DFT results

1. ScSiSe3 (#148): PET-MAD-S 1.6+D3(BJ) (machine-learned potential) V/N 24 Å3/atom
2. CdSn2S3 (#139): MACE-MPA-0 (machine-learned potential) V/N 24 Å3/atom
3. Sc4CoCu2Ga (#166): r²SCAN length of lattice vector a 4.569 Å, cell length c 22.36 Å, calculated density 5.368 g cm⁻³, avg. NN distance r_NN 2.721 Å
4. C36H30Te6 (#2): HSE06+D3 calculated density 2.253 g cm⁻³, avg. NN distance r_NN 1.239 Å, length of lattice vector a 5.594 Å, b 8.573 Å, cell length c 19.57 Å, mean distance between the tellurium site and the 2 closest atoms 2.123 Å